Q: What does PBE+U give for Fe3ZnMn4O12 (space group R-3)?
A: The a-axis length is 10.65 Å and the cell parameter along the c axis is 6.405 Å.

Task: estimate the DFT-r2SCAN result for Mg2Cd2SeTe3 (space group C2).
Answer: static ε_r 8.7